We ran PBE0 on Bi₄SeS₅ [Pm, #6] (remark: doubtful: it includes the strain energy of another functional's geometry) and found that its energy of mixing from Bi2Se3 and Bi2S3 in the R-3m structure is -2.470 meV/atom.